Calculated properties

Within RPBE, palladium at the coincidence-lattice interface of ruthenium (0001) with the titanium-terminated (111) face of TiN (one solute atom per 1.01 nm², matched at 16:13 surface cells, rotated by 13.9°, TiN strained by 0.3% and 0.3%) (remark: not checked against measurements; an idealized interface, with no sites tried inside the TiN) is found to have a segregation energy from a substitutional site in bulk Ru (negative if bound) (most stable site) of -0.58 eV. Within DFT (r2SCAN), an O atom (bonded to 2 In, 1 Ga and 1 Zn; 3.25 Å from the defect) at interstitial H (charge +1; as a hydroxyl; nearest metals In at 2.7 Å, Zn at 2.7 Å, Zn at 2.8 Å, In at 2.8 Å and In at 2.9 Å) in a-In–Ga–Zn–O with cation ratio In:Ga:Zn = 4:1:1 (remark: such values missed their lab check; a learned potential made the glass) is found to have a quadrupole coupling C_Q of ¹⁷O of 2.88 MHz and a field-gradient asymmetry η of 0.34. Within transition-state theory on rev-vdW-DF2 with r2SCAN+rVV10's prefactor, a C monomer on the bare WC(0001) surface with W termination (remark: the same calculation in r2SCAN+rVV10 missed its lab check on barriers) is found to have a rate per path of hopping in the easiest direction (25 °C) of 15 s⁻¹, a rate per path of hopping in the easiest direction (100 °C) of 3300 s⁻¹, a rate per path of hopping in the easiest direction (250 °C) of 1.5e+06 s⁻¹ and a rate per path of hopping in the easiest direction (400 °C) of 4.3e+07 s⁻¹. Co on Si's site in zinc-blende SiGe (F-43m) (an ordered alloy, charge -1, spin 1, about Cs symmetry, nucleus: Si with 4 Ge at 2.39 to 2.41 Å, 3.92 Å from the atom with the most spin, mean of 2 alike) was studied in r2SCAN on HSE06 geometries (remark: the isotropic part lacks core polarization), where its isotropic ²⁹Si hyperfine coupling a equals -8.67 MHz and its axial ²⁹Si hyperfine coupling b (A∥ = a + 2b) equals -0.98 MHz. Within DFT (r2SCAN), interstitial Cl in cubic La2O3 (Ia-3) (remark: the guest may have taken a host atom's site) is found to have a distance from the Cl atom to its nearest neighbour, La (charge -1) of 2.62 Å. Ru(Me-amd)2(CO)2 adsorbed on Ru(10-15) precovered with 23.6 B per nm² (1.69 nm² cell, Me-amd: N,N'-dimethylacetamidinate) was studied in optB88-vdW//rev-vdW-DF2 (remark: the same calculation in rev-vdW-DF2 missed its lab check on clean surfaces; the search may have missed a lower arrangement of the layer), where its adsorption energy (negative if bound) equals -3.72 eV. Within PBEsol ΔSCF on r2SCAN geometries, a complex of a C-for-B substitution and a H interstitial in cubic boron nitride (charge -2, atom: N with 1 C at 1.47 Å and 3 B at 1.51 to 1.62 Å, 1.5 Å from the defect) (remark: such values missed their lab check) is found to have a core-level N 1s binding-energy shift (relative to the perfect crystal) of -0.68 eV. Os on Al's site in wurtzite AlN (P63mc) (charge +3, spin 1, about C3v symmetry, nucleus: N with 1 Os at 1.86 Å and 3 Al at 2.00 to 2.03 Å, 1.86 Å from the atom with the most spin, mean of 3 alike) was studied in r2SCAN on HSE06 geometries, where its quadrupole coupling eQVzz/h of ¹⁴N equals 1.73 MHz and its net spin on the atom (in its Voronoi cell) equals 0.149 electrons.